* CuWO4 [P-1], (110) surface, ending in O over WO, from the bulk band edges: r2SCAN ionization potential 7.76 eV
* iron(III) metaphosphate [#9], (010) surface plane, terminated by FeO over O, from the bulk band edges: HSE06 ionization potential 10.41 eV
* Mg$_2$Cd$_2$Te$_3$Se [#5], (11$\bar{1}$) surface plane, terminated by MgCdTeSe over CdTe, from the bulk band edges: r2SCAN+rVV10 ionization potential 5.94 eV
* SrHo2S4 [Pnma], (100) surface, ending in Sr over S, from the bulk band edges: HSE06 (remark: 4f levels left out) ionization potential 5.21 eV